Task: estimate the r2SCAN meta-GGA result for Ti3Sb2(PO4)6 (R3).
Answer: energy separation between the two highest valence bands 0.20 eV

Task: estimate the r2SCAN meta-GGA result for monoclinic WCaN3 (C2/m).
Answer: nearest-neighbour spacing d(N–N) 1.43 Å, dNN(W–N) 1.77 Å and dNN(Ca–N) 2.44 Å

Q: What does r2SCAN meta-GGA give for Sc4RuAl3 (P4/mmm)?
A: The imaginary part of the dielectric constant due to interband transitions at 3 eV is 18 and the imaginary part of the dielectric constant due to interband transitions at 5 eV is 7.9.

Task: estimate the r2SCAN meta-GGA result for tetragonal Al2RuSc3 (P4/mmm).
Answer: bare conduction-electron plasma energy Ep 3.70 eV, minimum unscreened plasma energy over polarizations 3.64 eV, lowest plasmon energy 14.16 eV, solar absorptance of an opaque sample 47 %, daylight transmittance of a 10 nm film 18 % and spectral width of the indefinite-permittivity range 0.00 eV

Q: What does r2SCAN meta-GGA give for trigonal Rh2Ra3H12 (P-3m1)?
A: The E_hull is 0.0 meV atom⁻¹, the E_coh per atom is 3.10 eV per atom, the crystal density is 5.99 g/cm3 and the formation enthalpy with spin-orbit coupling is -0.556 eV per atom.

Q: What does r2SCAN meta-GGA give for Sc3RhGa12 (P4/mmm)?
A: The spectral width of the indefinite-permittivity range is 0.00 eV and the avg. Im ε_inter for λ from 800 to 2500 nm is 56.

Q: What does r2SCAN meta-GGA give for rhombohedral ZnCu16Sr2 (R3m)?
A: The g(EF) is 0.30 per eV per atom.

Task: estimate the r2SCAN+SOC result for orthorhombic Ga2NiCo2 (Cmcm).
Answer: orbital moment μL of Ni for b-axis magnetisation 0.004 μ_B and m_orb(Ni) for M ∥ a 0.012 μ_B

Task: estimate the r2SCAN+U result for hulsite (Fe3O5B).
Answer: bandgap pressure coefficient αP -9.6 meV/GPa, calculated slope of Eg versus the natural logarithm of volume 1.65 eV, calculated aV (lowest direct gap) 1.65 eV, d ln μ/d ln V of the magnetic moment μ 0.10 and bulk modulus of elasticity 173 GPa

Task: estimate the r2SCAN meta-GGA result for orthorhombic IrRuCoV (Pmmm).
Answer: Re(ε) at 633 nm -7.0 and imaginary permittivity ε″ at 633 nm 49

Q: What does r2SCAN meta-GGA give for LuCuSeS (P3m1)?
A: The E_hull is 8 meV atom⁻¹, the E_coh per atom is 4.88 eV per atom and the crystal density is 6.92 g/cm3.

Task: estimate the r2SCAN+rVV10 result for monoclinic Sc2CeTl3S6 (C2/m).
Answer: on-site magnetic moment m_Ce 0.99 μ_B